Simulation summary

| Crystal | Symmetry | Theory | Remark | ΔE_f [eV per atom] | expt. |
|---|---|---|---|---|---|
| HfV3CN3 | Amm2 | r2SCAN+SOC | doubtful: it includes the strain energy of another functional's geometry | -1.17 | - |
| monoclinic Bi₂STeSe | P2/m, no. 10 | optB86b-vdW | doubtful: it includes the strain energy of another functional's geometry | -0.39 | - |
| Ta5Si | R-3m | RPA@PBEsol | doubtful: it includes the strain energy of another functional's geometry | -0.07 | Ta5Si (phase not stated): formation enthalpy = -135 kJ/mol, or -0.234 eV/atom (298 K) |
| trigonal Ge₁₁Sn₅ | P3m1, no. 156 | HSE | doubtful: it includes the strain energy of another functional's geometry | 0.10 | - |
| TaNb2Au6Ga3 | Cmmm | vdW-DF-C09 | doubtful: it includes the strain energy of another functional's geometry | -0.13 | - |
| K2BaPtO4 | I-4m2 | GGA-PBEsol | - | -1.49 | - |
| orthorhombic La₂InSi₂ | Immm, no. 71 | r²SCAN | - | -0.71 | - |
| tetragonal HgGaS₂ | I4/mcm, no. 140 | PET-OMAD-S (machine-learned potential) | - | -0.41 | - |